Computed values

When an O atom (bonded to 1 In, 1 Ga and 1 Zn at 1.87 to 2.04 Å) in reduced-density amorphous InGaZnO4 (ρ = 5.24 g cm⁻³) (sample 3, generated by quenching, no defect introduced) is calculated with LAK on r2SCAN geometries (remark: such values missed their lab check; a learned potential made the glass), the ¹⁷O quadrupolar coupling constant C_Q is 4.83 MHz.